At the r2SCAN+rVV10 level, the band of the O-H stretch of weakly hydrogen-bonded OH bonded to Si (2 modes per cell) at the reacting site before the step O-H* + O-HfBr3* → (O)2HfBr2* + HBr (earlier: HfBr4 binds at O-H and loses Br as HBr) on amorphous SiO₂ surface with 4.1 OH groups per nm² (1.5 nm² per periodic cell) (remark: such values missed their lab check in r2SCAN+rVV10; one small patch, and a learned potential made the glass; rough for a hydrogen-bonded group) shows a band position with Morse anharmonic correction of 3504 cm-1.